Simulation summary

## monoclinic (P21/c) ZrO2, clamped to the polar phase's (111) plane at +2% biaxial strain, in its own lowest orientation
r2SCAN+rVV10 results
volume per cation: 33.93 Å3
average in-plane stress (positive = tensile, negative = compressive): -1.8 GPa

## Rh in Fm-3m, substrate-free layer, 0.67 nm thick, parallel to the (110) plane, 5-atomic-layer slab, ordered H adsorption on the top side at a coverage of 9.8 × 10¹⁴ atoms/cm², conduction along [1-10] at 300 K
RPBE on rescaled r2SCAN geometries results
remark: not checked against measurements; functionals differ widely on its moments
conductance per unit width in the ballistic limit (Fermi energy shifted by -0.2 eV): 12.8 G₀/nm
conductance per unit width in the ballistic limit (Fermi energy shifted by -0.1 eV): 12.6 G₀/nm
conductance per unit width in the ballistic limit (Fermi energy shifted by +0.1 eV): 14.1 G₀/nm
conductance per unit width in the ballistic limit (Fermi energy shifted by +0.2 eV): 14.7 G₀/nm

## beta-Si3N4 in P63/m, O on N's site next to Si on N's site, charge 0, on the N site with 3 Si at 1.73 to 1.74 Å
r2SCAN results
remark: such values missed their lab check
initial-state N 1s BE shift vs. pristine bulk (one atom, 2.6 Å from defect center): -0.31 eV
initial-state N 1s BE shift vs. pristine bulk (one atom, 2.7 Å from defect center): 0.26 eV
initial-state N 1s BE shift vs. pristine bulk (one atom, 3.2 Å from defect center): 0.27 eV
nitrogen 1s initial-state core-level shift (CLS) in binding energy with respect to the pristine crystal, for the one atom with the lower value among 2 inequivalent types 3.3 Å from the center of the defect: -0.25 eV
N 1s BE(defective) − BE(pristine), initial state only, single atom, higher-valued of 2 kinds of site at 3.3 Å from the defect centre: -0.03 eV
nitrogen 1s initial-state core-level shift (CLS) in binding energy with respect to the pristine crystal, for the one atom with the lower value among 2 inequivalent types 3.8 Å from the center of the defect: -0.25 eV

## the 180° domain wall on (31-40) in wurtzite GaN, an IDB* with a kink every 3½ cells, whose step moves those kinks, at -4% biaxial strain across the polar axis
r2SCAN+rVV10 results
remark: not checked against measurements
domain-wall energy: 476.5 mJ/m²
areal energy barrier for rigid domain-wall motion by one step: 219.1 mJ/m²
field needed to eliminate the energy barrier to moving the whole wall at 0 K: 35 MV/cm
ΔP (across the wall): 304.4 μC/cm2